We ran r2SCAN+rVV10 on Al1 Ga2 N3(11-20) (space group #156) (8.0 Å film) and found that its electron affinity is 3.90 eV.
When Mn1 O4 Si1 (space group #65) is calculated with LDA, the maximum atom-resolved spin moment is 2.440 μB.